When Re2NbS3Se3 (space group No. 156) is calculated with HSEsol, the near-Fermi-level density of states (DOS, window half-width ≈ 0.2 eV) is 0.471 states/eV per atom. When NiPdCoFe3 (space group No. 156) is calculated with HISS, the near-Fermi-level density of states (DOS, window half-width ≈ 0.2 eV) is 0.346 states/eV per atom, the DOS spin polarization near EF is -44.45 % and the largest atomic spin magnetic moment is 3.336 μ_B. When BiTi2AlO6 (space group No. 107) is calculated with DFT-PBEsol, the near-Fermi-level density of states (DOS, window half-width ≈ 0.2 eV) is 0.386 states/eV per atom, the DOS spin polarization near EF is -3.84 % and the largest atomic spin magnetic moment is 0.647 μ_B. When GdAu2Mg (space group Fm-3m) (on the lattice of GdAu2Li) is calculated with LDA+U, the near-Fermi-level density of states (DOS, window half-width ≈ 0.2 eV) is 0.584 states/eV per atom, the mean magnitude of the group velocity on the Fermi surface is 6.755 10⁵ m/s, the DOS spin polarization near EF is 3.27 % and the largest atomic spin magnetic moment is 6.936 μ_B. We ran HISS on Co2W (space group No. 12) and found that its near-Fermi-level density of states (DOS, window half-width ≈ 0.2 eV) is 0.516 states/eV per atom. We ran DFT-PBEsol on NiMgPI (space group No. 25) and found that its near-Fermi-level density of states (DOS, window half-width ≈ 0.2 eV) is 0.718 states/eV per atom and its mean magnitude of the group velocity on the Fermi surface is 3.604 10⁵ m/s. When Ta3Al4 (space group Immm) is calculated with rev-vdW-DF2, the near-Fermi-level density of states (DOS, window half-width ≈ 0.2 eV) is 0.507 states/eV per atom. We ran SOGGA on Pt3Nb (space group No. 139) and found that its near-Fermi-level density of states (DOS, window half-width ≈ 0.2 eV) is 0.508 states/eV per atom and its mean magnitude of the group velocity on the Fermi surface is 4.723 10⁵ m/s. We ran DFT (LDA) on AlW6Nb (space group No. 123) ((001) plane strained biaxially by +2.4%) and found that its near-Fermi-level density of states (DOS, window half-width ≈ 0.2 eV) is 0.824 states/eV per atom. When Al6CuRu2 (space group No. 12) (uniaxially strained by +2.4% along [100], zero transverse strain) is calculated with vdW-DF-cx, the near-Fermi-level density of states (DOS, window half-width ≈ 0.2 eV) is 0.223 states/eV per atom, the strain energy per atom is 6.763 meV/atom and the uniaxial normal stress (compression negative) is 6.232 GPa. We ran DFT (LDA) on PbMg4P2As2 (space group No. 123) (remark: doubtful: the average over energy may be far from the value at the Fermi level itself, and can even change the other way) and found that its near-Fermi-level density of states (DOS, window half-width ≈ 0.2 eV) is 0.613 states/eV per atom. When PtMnS2 (space group No. 166) is calculated with PBEsol+SOC, the near-Fermi-level density of states (DOS, window half-width ≈ 0.2 eV) is 0.432 states/eV per atom, the largest atomic spin magnetic moment is 1.859 μ_B and the largest orbital moment magnitude on any atom is 0.017 μ_B. We ran DFT-PBEsol on Sc5PSe4 (space group No. 87) (-1.6% [100] uniaxial strain) and found that its near-Fermi-level density of states (DOS, window half-width ≈ 0.2 eV) is 0.500 states/eV per atom, its strain energy per atom is 2.354 meV/atom and its uniaxial normal stress (compression negative) is -2.418 GPa. When AgHfSiAs (space group No. 129) (using the HfCuSiAs cell parameters) is calculated with DFT-HSE06, the near-Fermi-level density of states (DOS, window half-width ≈ 0.2 eV) is 0.139 states/eV per atom. We ran r2SCAN+SOC on LaCdIn5 (space group P4/mmm) (remark: doubtful) and found that its near-Fermi-level density of states (DOS, window half-width ≈ 0.2 eV) is 0.345 states/eV per atom. We ran DFT-PBEsol on MnPd5Si (space group P4/mmm) (+3.6% biaxial strain in the (001) plane, other dimensions held) and found that its near-Fermi-level density of states (DOS, window half-width ≈ 0.2 eV) is 0.356 states/eV per atom, its DOS spin polarization near EF is 15.30 %, its largest atomic spin magnetic moment is 3.917 μ_B, its MCA energy (positive for easy-axis anisotropy) is -0.030 meV/atom, its MCA energy density (+ easy axis, − easy plane) is -0.303 MJ/m³ and its orbital part of the moment on the most strongly magnetic element is 0.014 μ_B. We ran rVV10 on In4SSeTe4 (space group No. 8) (using the Sb4SSeTe4 cell parameters) and found that its near-Fermi-level density of states (DOS, window half-width ≈ 0.2 eV) is 0.197 states/eV per atom. We ran DFT-PBEsol on ordered MnSi0.5Ge0.5 (space group No. 4) and found that its near-Fermi-level density of states (DOS, window half-width ≈ 0.2 eV) is 0.684 states/eV per atom, its DOS spin polarization near EF is -42.66 % and its largest atomic spin magnetic moment is 1.092 μ_B. When ScNi (space group Pm-3m) is calculated with SCAN, the near-Fermi-level density of states (DOS, window half-width ≈ 0.2 eV) is 0.646 states/eV per atom and the mean magnitude of the group velocity on the Fermi surface is 6.119 10⁵ m/s. We ran rev-vdW-DF2 on Hf2TiSe3Te3 (space group P3m1) and found that its near-Fermi-level density of states (DOS, window half-width ≈ 0.2 eV) is 0.306 states/eV per atom. When WC-type ZrTe is calculated with DFT-HSE06, the near-Fermi-level density of states (DOS, window half-width ≈ 0.2 eV) is 0.093 states/eV per atom. When V2WS4Se2 (space group No. 156) is calculated with r2SCAN+D3(BJ), the near-Fermi-level density of states (DOS, window half-width ≈ 0.2 eV) is 0.218 states/eV per atom, the DOS spin polarization near EF is -48.66 % and the largest atomic spin magnetic moment is 1.032 μ_B. We ran HLE17 on FeCuAs2O6 (space group R3) (remark: doubtful) and found that its near-Fermi-level density of states (DOS, window half-width ≈ 0.2 eV) is 0.183 states/eV per atom, its DOS spin polarization near EF is 99.93 % and its largest atomic spin magnetic moment is 3.463 μ_B. When Ti2MoGe6 (space group C222) (+0.5% biaxial strain in the (001) plane) is calculated with r2SCAN+SOC, the near-Fermi-level density of states (DOS, window half-width ≈ 0.2 eV) is 0.311 states/eV per atom, the strain energy per atom is 0.759 meV/atom and the mean in-plane stress (negative in compression) is 1.527 GPa.